Co (single atom) / free-standing pristine 1L GaSe / HSE06+rVV10 on r²SCAN+rVV10 geometries (remark: not checked against measurements; a trap on the path costs more to leave) / permeation barrier across the sheet, referenced to the landing site 0.05 eV
gaseous HfI(NMe2)3, name: tris(dimethylamido)iodohafnium / ωB97X-D3(BJ) / hafnium–iodine distance 2.743 angstrom / central atom–ligand distance d(Hf–N) 2.016 angstrom / I–Hf–N interatomic angle 110 degrees / N–Hf–N angle 109 degrees
β-silicon nitride, point defect Feᵢ, total spin moment of 3 μB in the -1 charge state and 2 μB in the -2 charge state, with a metastable structure in the -1 charge state / DFT-r2SCAN (remark: this method missed its lab check) / double acceptor level (-2/-1) above Ev 3.63 eV / double acceptor level (-2/-1) below Ec 1.35 eV
reaction of 1 mol of MoF₆ gas with 3/4 mol of Si₂H₆ gas yielding 1 mol of solid Mo, 3/2 mol of SiF₄ gas and 9/4 mol of H₂ gas / RPBE//rev-vdW-DF2 (remark: this method missed its lab check, putting depositions too far uphill) / electronic energy of reaction -5.90 eV / Gibbs reaction energy at 200 °C, all gases at 1 bar each -6.94 eV / Gibbs reaction energy at 300 °C, all gases at 1 bar each -7.14 eV / Gibbs reaction energy at 400 °C, all gases at 1 bar each -7.34 eV
wet-etch step in which liquid water breaks the Si-C bond of Si(OH)₃-CH₂SiH₃ (cluster model for SiC or SiCO), 1 further explicit water, in pure water, direct path with no adduct / LC-ωPBE-D3(BJ)/SMD//B3LYP-D4 (remark: this method missed its lab check; the change with temperature is unreliable) / log10 k (Eyring, per bond, k in s⁻¹, 80 °C, pure water) -18.1 / log10 k (Eyring, per bond, k in s⁻¹, 160 °C, pure water) -13.7
In₂O₃ (cubic, Ia-3) with 6.25% Sn occupancy of the In sublattice (1.9×10²¹ cm⁻³), neutral dopant in a periodic supercell, site coordinated by 6 O, undoped r2SCAN lattice parameters, site symmetry -3, without SOC / DFT-r2SCAN (remark: not checked against measurements) / calculated host Eg without dopants 1.647 eV
α-cristobalite SiO₂(101) with 4.9 single Si-OH groups per nm², reaction O-H* + AlMe2(OiPr) → O-AlMe(OiPr)* + CH4 (first ligand exchange), cell cross-section 1.63 nm² parallel to the surface / ωB97M-V//r²SCAN+rVV10 with a CCSD(T) cluster correction (remark: not checked against measurements) / E_ads of the unreacted molecule (negative = bound) -1.58 eV / overall reaction energy, from separated reactants to separated products -3.21 eV / reaction energy from separated reactants to adsorbed products, before desorption -3.38 eV / desorption energy E_des (gaseous product) 0.17 eV
Ru₂Si (Pnma), Ru–vacancy pair on the Si sublattice / DFT-r2SCAN (remark: this method missed its lab check on diffusion in compounds; its lowest form is Ru vacancy plus 2 × Ru on Si's site; a lower path may exist) / migration energy along b, referenced to the lowest-energy metastable state on the migration path 3.19 eV / ETS for migration along [010], with the unreconstructed defect as the energy zero 3.08 eV / c-axis migration barrier 3.78 eV / activation enthalpy for diffusion parallel to c, ΔHf + ΔHm, at stoichiometry and 300 °C 6.92 eV / diffusion barrier along [001] with the lowest metastable state along the pathway as the energy zero 3.49 eV / saddle-point energy relative to the unreconstructed defect, along c 3.17 eV
SiH₄/Ru(0001), clean surface, coverage 0.99 per nm², reacted: split into SiH (on Ru) and 3 × H (on Ru), 3 Si-H bonds opened / r²SCAN+rVV10 / nonlocal correlation contribution to the adsorption energy (dispersion) -0.33 eV
CoSi₂(111) without adsorbates, its outer trilayer consisting of one Co plane between two Si planes, Cl atom (in Cl3Ta; bonded to Ta, and to Co and Si of the surface) of reacted TaCl5 (split into Cl3Ta (on Co and Si), Cl (on Si) and Cl (on Co and Si)), areal coverage of 0.91 per square nanometer / PBEsol ΔSCF on r²SCAN+rVV10 geometries (remark: not checked against measurements; other products may be lower) / shift in chlorine 2p3/2 binding energy, referred to the vacuum level by adding the adsorbate-free surface's work function, from the average for nonequivalent Ta-bonded Cl atoms in TaCl₅ vapor -1.32 eV
an isolated pair of neutral Rb and Tc atoms, lowest electronic state found, relative to the separate atoms / scalar-relativistic CCSD(T) (remark: not checked against measurements; less sure, as one determinant describes the pair poorly) / interatomic potential at 2.4 Å 0.684 eV / interatomic potential at 2.6 Å 0.096 eV / interatomic potential at 2.8 Å -0.260 eV
hydroxyl-covered (0001) face of alpha-Al₂O₃ bearing 15.3 bridged OH groups per square nanometre, Cl atom (in Cl2Hf; bonded to Hf; accepting an H bond from O) of the adsorbed product of the step O-H* + O-HfCl3* → (O)2HfCl2* + HCl (earlier: HfCl4 binds at O-H and loses Cl as HCl), areal coverage of 0.73 per square nanometer / HSE06 ΔSCF on r²SCAN+rVV10 geometries (remark: its lab check passed, but had no case like this; the product may have lower forms) / Cl 2p3/2 XPS binding energy referred to the vacuum level of the surface before adsorption and calibrated to a single measured peak 202.77 eV
near-interface N dangling bond with three Ga back bonds for SiO₂ on polar-oriented GaN, 1.1 Å inside GaN from interface 2, SiO₂/GaN on the (000-1) N face / TASK (remark: one site in one model; the same calculation in HSE06 failed its lab check on Si and SiC) / (0/-1) charge transition level above the VBM of GaN 1.20 eV
gas-phase reaction CHBr3 → CHBr2 + Br / r²SCAN-D4//PBE0-D3(BJ) / BDE_298 233.3 kJ mol⁻¹
Σ59 (553)[1-10] symmetric tilt grain boundary in fluorite NiSi2 / PBEsol + Landauer transport (remark: the same calculation in r2SCAN missed its lab check on pure metals' clean boundaries) / specific resistance 2.99 fΩ m² / R̄ 64.4 % / areal Landauer conductance 0.2155 ×10¹⁵ S/m²
hydroxylated m-HfO₂(-111) (2.3 terminal OH nm⁻², 2.3 bridging OH nm⁻²), reaction O-H* + SiMe3Cl → O-SiMe3* + HCl (first ligand exchange), cell cross-section 1.31 nm² parallel to the surface / transition-state theory on rev-vdW-DF2//r²SCAN+rVV10 (remark: r2SCAN+rVV10 missed its lab check on barriers; a lower path may exist; the saddle may be that of another motion) / log10 of the rate constant in s⁻¹ from an intermediate at 100 °C 0.4 / log10 of the rate constant in s⁻¹ from an intermediate at 200 °C 3.1 / log10 of the rate constant in s⁻¹ from an intermediate at 300 °C 4.8 / log10 of the rate constant in s⁻¹ from an intermediate at 400 °C 6.0
nitrogen on the oxygen site with added hydrogen near the interface of a-Al₂O₃ on a-InGaZn₄O₇, a-InGaZn₄O₇ side of interface 1, d = 6.4 Å / DFT-r2SCAN (remark: one site in one model; a metastable level in HSE06; the glass itself may hold the carrier; includes a wider rearrangement of the stack; its depth differs with its charge; the same calculation in HSE06 missed its lab check) / thermodynamic transition level ε(+3/+2) relative to the valence band maximum of amorphous InGaZn₄O₇ 0.47 eV
ordinary near-interface As–As bond in Al₂O₃/In₀.₅Ga₀.₅As(001) (As-terminated substrate), 1.2 Å into the In0.5Ga0.5As from interface 2, the lower As-terminated (001) face of In0.5Ga0.5As against Al2O3, total charge 0, reaction: As-As + H2 → As-H + H-As / r²SCAN+rVV10 (remark: one path at one site in one model; not checked against measurements) / energy difference between final and initial states, E_f − Ei -0.06 eV
clean TiN(100), reaction [C2H2N3]* + Ru(tmm)(CO)3 → [C2H2N3]Ru(tmm)(CO)2* + CO (Ru(tmm)(CO)3 = tricarbonyl(trimethylenemethane)ruthenium) at a full inhibitor layer of 1,2,4-triazole (bound by triazole → C2H2N3* + ½ H2; 5.6 per nm²), less one molecule per cell,, cell footprint 1.78 nm² / rev-vdW-DF2//r²SCAN+rVV10 (remark: not checked against measurements; its electronic state is in doubt) / ΔETS (vs. separated reactants) 0.79 eV / reaction barrier from the adsorbed state 1.50 eV / energy of the adsorbed products relative to the separated reactants 0.31 eV / energy of the separated products relative to the separated reactants 0.47 eV
aqueous oxidation of the Si-Si bond of Si(OSiH3)3-SiH3 (a cluster model of silicon under its native oxide) by HO2⁻, 3 additional explicit water molecules, 1 M etchant, stepwise oxidation / r²SCAN-D4/SMD//B3LYP-D4 (remark: this method missed its lab check; the change with temperature is unreliable; rough, as its top isn't a saddle) / log10 k (Eyring, per bond, k in s⁻¹, 80 °C, 1 M etchant) 6.3
a-InGaZnO (In:Ga:Zn = 5:1:6), O atom (bonded to 2 In and 2 Zn; 3.57 Å from the defect) at interstitial H (charge +1; as a hydroxyl; nearest metals In at 2.5 Å, In at 2.7 Å, In at 2.7 Å, Zn at 2.8 Å and Zn at 3.0 Å) / HSE06 on r²SCAN geometries (remark: such values missed their lab check; a learned potential made the glass; the sign means little, as η is near 1) / NQCC C_Q for ¹⁷O 2.91 MHz
the aqueous cleavage of the Si-N bond of Si(OSiH3)3-NHSiH3 (a cluster model of silicon oxynitride) by HF with H3O⁺, 3 further explicit waters, etchant at 1 mol/L, its parts already together, associative path / B3LYP-D4/C-PCM (remark: this method missed its lab check; ωB97M-V's Si-N barriers are far below those from measured etch rates) / free energy rise between the two structures that determine the ωB97M-V barrier (25 °C) 39.5 kJ mol⁻¹
amorphous In-Ga-Zn oxide (In:Ga:Zn = 2:1:2), In atom (neighbours O at 2.08, 2.13, 2.19, 2.26, 2.28 and 2.29 Å; nearest metal Ga at 3.00 Å; 3.1 Å from the defect) at interstitial H (charge +1; as a hydroxyl; nearest metals Ga at 2.3 Å, Ga at 2.3 Å, Zn at 2.7 Å, In at 2.8 Å and Zn at 3.0 Å) / LAK ΔSCF on r²SCAN geometries (remark: not checked against measurements; a learned potential made the glass; without the cell's charged background, about 0.2 eV higher per unit of positive charge) / EB(In 3d) − ⟨EB(In 3d, defect-free film)⟩ -0.10 eV
the gas-phase dissociative electron attachment e⁻ + Rh(OH)2 → Rh(OH)⁻ + OH / PBE0-D3(BJ)//ωB97X-D3(BJ) (remark: not checked against measurements; a ground state's spin is unsure) / Eth (thermochemical, 0 K) 2.31 eV
near-interface V_O, amorphous HfO₂ on 1L WSe₂, site in the amorphous HfO₂ film, 6.3 Å off interface 2, CN = 3 (Hf) / HSE06+D3(BJ) (remark: one site in one model) / net spin moment, q = 0 0.00 Bohr magnetons / minimum Hf–Hf distance across the vacancy (q = 0) 3.21 angstrom
Li₈Pb₃ (R-3m), r2SCAN-relaxed structure / DFT-r2SCAN / Sharvin conductance per unit area through the (0001) plane 0.213 ×10¹⁵ S/m² / Sharvin conductance per unit area through the (10-10) plane 0.350 ×10¹⁵ S/m² / Sharvin conductance per unit area through the (11-20) plane 0.347 ×10¹⁵ S/m² / Sharvin conductance per unit area through the (10-11) plane 0.346 ×10¹⁵ S/m²
CH2CCHCC adsorbed on Sc/Si-terminated ScSi(010) (axes c < a < b) / optB88-vdW//rev-vdW-DF2 (remark: the same calculation in rev-vdW-DF2 missed its lab check) / formation energy ΔEf with respect to gaseous CH₄ and H₂ 6.43 eV
a-InGaZnO (In:Ga:Zn = 1:3:6), O atom (of a hydroxyl; neighbours Ga at 2.01 Å (which has 4 O), Zn at 2.07 Å (4 O), In at 2.27 Å (5 O); H at 1.013 Å; 1.01 Å from the defect) at interstitial H (charge +1; as a hydroxyl; nearest metals Ga at 2.4 Å, In at 2.6 Å, In at 2.6 Å, Zn at 2.7 Å and Zn at 2.9 Å) / r²SCAN ΔSCF (remark: a learned potential made the glass; without the cell's charged background, about 0.2 eV higher per unit of positive charge) / EB(O 1s) − ⟨EB(O 1s, defect-free film)⟩ 1.49 eV
the reaction HCO* → CH* + O* on N-terminated ε-TaN(10-11) / rev-vdW-DF2 (remark: not checked against measurements) / surface reaction energy ΔE, each adsorbate in its own cell -1.44 eV
gaseous TiC14H32N2O4, the monomer of Ti2(C6H12O2)2(dmae)4 (C6H12O2 has SMILES CC(C)([O-])C(C)(C)[O-]), from the crystal with space group P-1, 1 formula unit per primitive cell / rev-vdW-DF2 / dipole moment magnitude 2.29 D
the gas-phase dissociative electron attachment e⁻ + PdO2 → PdO + O⁻ / ωB97M-V//ωB97X-D3(BJ) (remark: not checked against measurements; a ground state's spin is unsure; spin-contaminated) / Eth (thermochemical, 0 K) 0.82 eV
a Si dangling bond (backed by one Ge, one O and one Si) near the interface of HfO2/SiO2 on Si0.5Ge0.5(001) strained to Si, 0.4 Å into the Si0.5Ge0.5 from interface 4, the lower (001) face of Si0.5Ge0.5 against SiO2, total charge +1, reaction: Si-H + H on an anion → bare Si + H2 / DFT-HSE06 (remark: one path at one site in one model; this method missed its lab check) / transition state energy (ETS) with respect to the isolated neutral DB, gaseous H₂ and a hole at the Si₀.₅Ge₀.₅ valence band edge 0.71 eV / final-state energy relative to the isolated neutral dangling bond, gas-phase H₂ and a hole at the Si₀.₅Ge₀.₅ VBM 0.04 eV